Simulation summary

According to PBEsol, Bi₃Mg₄Rb₄As (space group I4mm, #107) has an energy of formation of -0.53 eV per atom.

According to LAK, MgCu2SiS2Se2 (space group Fmm2) (remark: doubtful: it includes the strain energy of another functional's geometry) has an energy of formation of -0.77 eV per atom.

At the HSE06+D3(BJ) level, Zr2TaSe5Te (space group Cm) (remark: doubtful: it includes the strain energy of another functional's geometry) shows an energy of formation of -1.19 eV per atom.

According to HSE06, PtMo₂Ti₃ (space group P4/mmm, #123) (remark: doubtful: it includes the strain energy of another functional's geometry) has an energy of formation of -0.42 eV per atom.

According to LDA, Al₂GaRu₃ (space group Cmmm, #65) (remark: doubtful: it includes the strain energy of another functional's geometry) has an energy of formation of -0.54 eV per atom.

According to HSE06, Co₂FeAlMn₄C₈ (space group C2, #5) (remark: doubtful) has an energy of formation of 0.92 eV per atom.

According to PBEsol, BaSr (space group P-3m1) has an energy of formation of 0.01 eV per atom.

According to LDA, a sheet of AlOCl (space group Pca21) (1 layer) (remark: doubtful: it includes the strain energy of another functional's geometry) has an energy of formation of -2.58 eV per atom.

According to r²SCAN+D4, a sheet of CdSbO2F (space group P21/m) (1 layer) has an energy of formation of -1.55 eV per atom.

At the optB88-vdW level, Cu2AgSn3Sb3 (space group R3) shows an energy of formation of 0.08 eV per atom.

According to HSE06, Au3GeSb (space group P-1) (remark: doubtful: it includes the strain energy of another functional's geometry) has an energy of formation of 0.07 eV per atom.

According to r²SCAN+SOC, Ti5In2Sb (space group I4/mmm) (remark: doubtful: it includes the strain energy of another functional's geometry) has an energy of formation of -0.36 eV per atom.

At the rev-vdW-DF2 level, Al₃Ag₈ (space group C2/m, #12) (remark: doubtful: it includes the strain energy of another functional's geometry) shows an energy of formation of -0.07 eV per atom.

At the PBEsol level, Ga₂CuAuO₄ (space group P6̄m2, #187) shows an energy of formation of -1.30 eV per atom.

According to SevenNet-l3i5+D3(BJ) (machine-learned potential), Ti₃HfSe₈ (space group P1, #1) has an energy of formation of -1.01 eV per atom.

At the LDA level, Bi₂AcLi₃ (space group P3̄m1, #164) (remark: doubtful: it includes the strain energy of another functional's geometry) shows an energy of formation of -0.77 eV per atom.

At the r²SCAN level, V-phase AlSc₂Si₂ shows an energy of formation of -0.75 eV per atom.

At the r²SCAN+D3(BJ) level, V₂ZrHfSe₈ (space group C2/m, #12) shows an energy of formation of -1.15 eV per atom.

According to HSE06, Sn₂Nb (space group I4/mmm, #139) (remark: doubtful: it includes the strain energy of another functional's geometry) has an energy of formation of -0.11 eV per atom.

According to PBEsol, FeSrO₂Cl (space group C2/m, #12) (remark: not the ground state) has an energy of formation of -1.99 eV per atom.

According to MACE-MPA-0 (machine-learned potential), orthorhombic bismuth metasilicate (space group Cmc2₁, #36) has an energy of formation of -2.02 eV per atom.

According to SOGGA, Ag₃Pd₂Pt (space group P3̄m1, #164) has an energy of formation of -0.01 eV per atom.

At the PBEsol level, GaZr₂Hf₂Si (space group C2, #5) shows an energy of formation of -0.64 eV per atom.

According to WC, AlInS₂ (space group C2/m, #12) (remark: doubtful: it includes the strain energy of another functional's geometry) has an energy of formation of -0.80 eV per atom.